Q: What does r²SCAN give for a (110)-oriented surface of tetragonal garnet calcium metagermanate?
A: The surface energy γ is 1.47 J/m².